Computed values

crystal, space group, method, result
Cr₂CuSe₄, Fd3̄m, DFT-r2SCAN, states at the Fermi level per eV per atom of its element (Cu 3d) 0.31; states at the Fermi level per eV per atom of its element (Cr 3d) 0.22; states at the Fermi level per eV per atom of its element (Se 4p) 0.38
C13H11ClF3NO2, P-1, DFT-HSE06, theoretical least direct gap 4.22 eV; theoretical band gap with spin-orbit coupling 4.20 eV
C₁₁H₈BrN₃O, P1̄, r2SCAN+rVV10, electron mass (at 7° from c) 2.8 m_e; electron mass (at 14° from [110]) 8.2 m_e
Pt₅Ba, P6/mmm, DFT-r2SCAN, formation energy -0.57 eV/atom
La₂GeS₅, P2₁/c, r2SCAN+rVV10, field gradient Vzz (Ge) 6.15 ×10²¹ V/m²; field gradient's asymmetry (Ge) 0.70; quadrupole coupling size (Ge) 29.2 MHz; highest NQR line (Ge) 4.66 MHz
CrLiFr₂F₆, P3̄m1, r2SCAN+U, formation energy -3.11 eV/atom
Au12Zn3In, P4/mmm, DFT-r2SCAN, permittivity at 633 nm (ε1) -9.7; permittivity at 633 nm (ε2) 8.1
Cu₂Mn₃VP₆O₂₄, P1, r2SCAN+U, mean Bader basin volume (Cu) 10.8 Å³; mean Bader basin volume (Mn) 7.5 Å³; mean Bader basin volume (V) 6.8 Å³; mean Bader basin volume (P) 2.8 Å³; mean Bader basin volume (O) 14.8 Å³
Zn₄Au₃Ag₂, C2/m, DFT-r2SCAN, width of hyperbolic range 0.00 eV; mean interband ε2 from 800 to 2500 nm 27
RaNi4O8, R-3m, r2SCAN+U, "electrons per atom (filled shells, Ni 3d) 8.0; band centre from the valence band top (filled shells, Ni 3d) -4.17 eV; electrons per atom (filled shells, O 2p) 4.9; band centre from the valence band top (filled shells, O 2p) -3.85 eV"
ZnFe₄C, C2/c, DFT-r2SCAN, net magnetic moment 1.57 μB/atom
PtZrLa, P4/nmm, DFT-r2SCAN, unscreened plasma energy of free electrons 4.20 eV; least unscreened plasma energy over polarisations 4.11 eV; lowest plasmon 11.12 eV; sunlight absorbed by an opaque piece 46 %; daylight through a 10 nm film 26 %; width of hyperbolic range 0.00 eV
CaThP₂O₈, P1̄, DFT-r2SCAN, electron density of states mass 17 m_e; effective density of conduction states at 300 K 1.7e+21 per cm³; distance to the next conduction band 0.00 eV; hole mass 5.2 m_e; hole density of states mass 9.7 m_e; effective density of valence states at 300 K 7.6e+20 per cm³
In₄AuPtY₂, Amm2, DFT-r2SCAN, permittivity at 633 nm (ε1) -1.4; permittivity at 633 nm (ε2) 27
AuNi₄Y₂Ge₃, P4̄m2, DFT-r2SCAN, mean Bader basin volume (Y) 15.0 Å³; mean Bader basin volume (Ni) 14.5 Å³; mean Bader basin volume (Au) 21.1 Å³; mean Bader basin volume (Ge) 17.8 Å³
TcBi₆O₁₂, P1̄, DFT-r2SCAN, net magnetic moment 0.00 μB/atom